Calculated properties

Task: estimate the r²SCAN result for ordered Hf₀.₅Zr₀.₅C (R-3m, rhombohedral).
Answer: net spin moment 0.0 μB/atom

Q: What does HSEsol give for K₆Si₂H₅S₄F (P2₁, monoclinic)?
A: The net spin moment is 0.0 μB/atom.

Task: estimate the r²SCAN result for YPaO₄ (R-3m, rhombohedral).
Answer: net spin moment 0.0 μB/atom

Task: estimate the r²SCAN result for HfVO4 (Cmmm).
Answer: net spin moment 0.0 μB/atom

Q: What does r²SCAN give for Co18Pt6Cu3Si (P-3m1) (remark: the magnetic order is undecided)?
A: The net spin moment is 1.3 μB/atom.

Q: What does r²SCAN give for Sc2TiAl6 (I41/amd) (remark: the magnetic order is undecided)?
A: The net spin moment is 0.0 μB/atom.

Task: estimate the r²SCAN result for Nd3BeAlSe3S4 (P63mc) (remark: 4f moments left out).
Answer: net spin moment 0.0 μB/atom

Task: estimate the HSE06+D3 result for T2-MgAl₂C₂ (P-3m1, trigonal).
Answer: net spin moment 0.0 μB/atom

Q: What does r²SCAN give for KPt₂Ge₅ (I4/mcm, tetragonal)?
A: The net spin moment is 0.0 μB/atom.

Task: estimate the r²SCAN result for Gd₁₂Al₁₆Hf₃O₄₈ (R-3, rhombohedral) (remark: the magnetic order is undecided).
Answer: net spin moment 0.0 μB/atom

Q: What does r²SCAN give for Mg₄Rh₅Hg₂ (P4/mmm, tetragonal)?
A: The net spin moment is 0.0 μB/atom.

Q: What does r²SCAN+rVV10 give for Hf₃Zr₃O₁₀Se₂ (Pc, monoclinic)?
A: The net spin moment is 0.0 μB/atom.

Task: estimate the r²SCAN result for Sr2TaN3 (Cmcm).
Answer: net spin moment 0.0 μB/atom

Q: What does r²SCAN+rVV10 give for AcNbO₄ (Cmc2₁, orthorhombic)?
A: The net spin moment is 0.0 μB/atom.

Task: estimate the r²SCAN result for Sr2InSbO6 (P21/c).
Answer: net spin moment 0.0 μB/atom

Q: What does r²SCAN+rVV10 give for Hf(CN2)2 (Pbcn)?
A: The net spin moment is 0.0 μB/atom.

Task: estimate the r²SCAN result for Ca4PoSe3 (R-3m).
Answer: net spin moment 0.0 μB/atom

Task: estimate the r²SCAN result for ScFeSi2 (Pbam).
Answer: net spin moment 0.0 μB/atom

Q: What does r²SCAN+rVV10 give for Cs₃Nb₉Sb₇ (Amm2, orthorhombic)?
A: The net spin moment is 0.0 μB/atom.

Task: estimate the r²SCAN result for Sr₁₆AuHf₁₅O₄₈ (P-1, triclinic) (remark: the magnetic order is undecided).
Answer: net spin moment 0.0 μB/atom

Q: What does r²SCAN give for YZr₂TaSnC₃ (P6₃mc, hexagonal)?
A: The net spin moment is 0.0 μB/atom.

Q: What does r²SCAN give for LaVO₄ (I4₁/a, tetragonal)?
A: The net spin moment is 0.0 μB/atom.

Task: estimate the r²SCAN result for RbNbO₃ (R3m, rhombohedral).
Answer: net spin moment 0.0 μB/atom

Q: What does GGA-PBEsol give for Nb₂RuIrAu₂ (P2/m, monoclinic)?
A: The net spin moment is 0.0 μB/atom.

Task: estimate the HSEsol result for LiNi₂Sb (Fm-3m, cubic).
Answer: net spin moment 0.0 μB/atom

Task: estimate the r²SCAN+rVV10 result for Nb₃I₆F (Cmce, orthorhombic).
Answer: net spin moment 0.0 μB/atom

Q: What does r²SCAN+rVV10 give for Na₁₀H(CH₃)(CN₂)₄ (P-1, triclinic)?
A: The net spin moment is 0.0 μB/atom.

Task: estimate the r²SCAN result for Ag₅AlSn₂ (Pmm2, orthorhombic).
Answer: net spin moment 0.0 μB/atom

Q: What does r²SCAN give for CuScTi2S6 (P1)?
A: The net spin moment is 0.0 μB/atom.

Task: estimate the r²SCAN+rVV10 result for NaGaSe₂ (I-42d, tetragonal).
Answer: net spin moment 0.0 μB/atom

Task: estimate the r²SCAN result for YbRh3Ge2 (Imma).
Answer: net spin moment 0.0 μB/atom

Task: estimate the r²SCAN result for Ba₂La₂FeCrTi₂O₁₂ (Pm, monoclinic) (remark: the magnetic order is undecided).
Answer: net spin moment 0.1 μB/atom